Calculated properties

Formula & System & Method & Remark & ⁷¹Ga NMR quadrupolar coupling parameter C_Q [MHz] & EFG asymmetry parameter η \\
\hline
amorphous InGaZnO4 (a-InGaZnO4) & Ga atom (neighbours O at 1.88, 1.89, 2.08 and 2.22 Å; H at 1.54 Å; nearest metal Zn at 2.90 Å; 1.54 Å from the defect) at interstitial H (charge -1; as H on metal; nearest metals Ga at 1.5 Å, Zn at 2.3 Å, Ga at 2.5 Å, Ga at 2.9 Å and Zn at 3.0 Å) & r2SCAN meta-GGA & such values missed their lab check; a learned potential made the glass; the structure isn't a minimum in HSE06; usually not the lowest form at this charge & -36.6 & 0.40 \\